First-principles data

When a Sn dopant on a Mo site (site 2 of 2) in ordered W₀.₅Mo₀.₅TeS₀.₅Se₀.₅ (space group P1, triclinic) (site fraction 1/4) is calculated with rev-vdW-DF2, the ΔE_sub is 3.49 eV. We ran DFT-LDA on Ga substituting for Cd (next to 4 Te) in Mg2Cd2STe3 (space group Pmm2) (1 in 8) (remark: doubtful: it includes the strain energy of another functional's geometry) and found that its ΔE_sub is 0.56 eV.